r2SCAN meta-GGA gives Sc6Pd5Si (Cmmm) an intraband plasma frequency of 4.02 eV, a root mean square (RMS) electron velocity on the Fermi surface of 4.33 ×10⁵ m/s, a product of electrical resistivity ρ and carrier mean free path λ of 14.3 ×10⁻¹⁶ Ω m², a lowest free-carrier plasma energy of 3.77 eV, a plasma frequency along the direction where it is highest of 4.23 eV and a resistivity–mean free path product along the best axis of 12.6 ×10⁻¹⁶ Ω m².

r2SCAN meta-GGA gives Sr8Pt2Au (C2/m) a C11 of 38.4 GPa, a C12 of 21.5 GPa, a C13 of 15.3 GPa, a C22 of 37.0 GPa, a C23 of 13.0 GPa and a C33 of 34.9 GPa.

r2SCAN meta-GGA gives MoRhPd2 (P4mm) a formation energy of -0.10 eV per atom.

r2SCAN meta-GGA predicts that NaGa(SeO3)2 (Pnma) has a first-order pressure coefficient of the electronic gap of 36.8 meV/GPa, a calculated slope of Eg versus the natural logarithm of volume of -2.12 eV, a calculated volume deformation potential of the minimum direct band gap of -2.10 eV and an incompressibility K of 57.5 GPa.

r2SCAN meta-GGA gives Al2(HPO3)3·4H2O (P2_1) an electron effective mass me* along the b direction of 0.96 m_0, an electron effective mass in a direction tilted 8 degrees from the a axis of 1.2 m_0 and an electron effective mass in a direction tilted 8 degrees from the perpendicular to the ab plane of 8.2 m_0.

r²SCAN+rVV10 predicts that Ag2SnTe3 (Fdd2) has a D(EF) with spin-orbit interaction of 0.001 per eV per atom.

r2SCAN meta-GGA predicts that Ca5MgGa6 (Immm) has a formation energy of -0.44 eV per atom.

r2SCAN meta-GGA predicts that Sc3AgC (I4/mcm) has a Re εr at 633 nm wavelength of 12 and an imaginary part of the dielectric function at 633 nm of 13.

HSE06 hybrid DFT predicts that Rh2Te (Pnma) has a calculated Eg (with SOC) of 0.00 eV. When Rh2Te (phase not stated) is measured, the band gap is 0 eV (a metal, no gap).

r2SCAN meta-GGA gives EuGaTeO6 (P312) a volume magnetization μ0M of 0.61 T.

HSE06 hybrid DFT gives Cd2ScNbO6 (P2_1/c) a calculated energy gap of 4.26 eV.

r2SCAN meta-GGA predicts that Nb6VAu (Cmmm) has a d ln M/d ln V of 8.60 and an incompressibility K of 176 GPa.